Formula; Functional; Remark; Refractive index (RI); Birefringence Δn; expt.
zinc-blende copper(I) chloride; HSE06 hybrid DFT; of the electrons alone, at long wavelengths; 1.91; 0.000; refractive index 1.93 (cubic)